First-principles data

The (100) surface of RuNiSi4 in C2/m (18.8 Å film) was studied in DFT (r2SCAN), where its theoretical Eg equals 0.0 eV.